DFT results

monoclinic ZrO2 (space group P21/c), (001) surface, 5.2 Å film by LDA -> E_vac − E_CBM 3.7 eV [experimental value: ZrO2 (phase not stated): electron affinity = 2.5 eV]
(1 0 0) Sr₂TiSnO₆ surface (space group I4/m, no. 87), 8.4 Å thick by PBEsol -> E_vac − E_CBM 3.7 eV
(112̄0) ordered GeTe₀.₅Se₀.₅ surface (space group R3m, no. 160), 10.1 Å thick by PBEsol -> E_vac − E_CBM 4.3 eV
(1 0 0) CsCNS surface (space group Pnma, no. 62), 4.1 Å thick by PBEsol -> E_vac − E_CBM 1.6 eV
(0001) rhombohedral In₂O₃ surface, 9.7 Å thick by PBE+D3(BJ) -> E_vac − E_CBM 5.0 eV [experimental value: In2O3 (Ia-3): electron affinity = 4.5 eV]
SbVC₂ (space group R3m, no. 160), ultrathin sheet, 3-layer by LDA (remark: doubtful) -> E_vac − E_CBM 5.8 eV
1T-HfS₂, ultrathin sheet, 3-layer by PBE+D3(BJ) -> E_vac − E_CBM 5.2 eV
Y2ScGaN4 (space group R3m), (11-20) surface, 6.6 Å film by r2SCAN+rVV10 -> E_vac − E_CBM 2.0 eV